Calculations on AuInSe2 (I-42m) with r2SCAN+rVV10 yield a conduction-band effective mass of 0.42 mₑ.

Calculations on C12H12O4 (C2/m) with r2SCAN+rVV10 yield a conduction-band effective mass of 5.00 mₑ.

Calculations on Hg2NiTeO6 (R-3) with r2SCAN+U yield a conduction-band effective mass of 0.20 mₑ.

With r²SCAN, we obtain for NaBiCd2O4 (I-4m2) a conduction-band effective mass of 0.26 mₑ.